Compound  Symmetry  System  Theory  Remark  Highest-frequency Γ mode without LO–TO splitting [cm⁻¹]
SrCa6Pb  P4/mmm  -  SevenNet-0 (machine-learned potential)  without LO-TO splitting  155
rhombohedral Al2SeS  No. 160  -  DFT (LDA)  without LO-TO splitting  475
trigonal MgZnO2  No. 156  -  DFT (PBE)  without LO-TO splitting  516
AlBNP  P3m1  -  PET-OMat-S (machine-learned potential)  without LO-TO splitting  841
Bi5GaSe4Te5  P3m1  -  SevenNet-0+D3(BJ) (machine-learned potential)  without LO-TO splitting  167
trigonal La2S2Te  No. 164  -  DFT (PBE)  without LO-TO splitting  242
monoclinic MgZnCl4  No. 12  under biaxial strain of -1.6% in the (100) plane  PBE+D3(BJ)  without LO-TO splitting  338
Ga2TeS  P-6m2  +1.5% biaxial strain in the (0001) plane  MACE-MPA-0+D3(BJ) (machine-learned potential)  without LO-TO splitting  281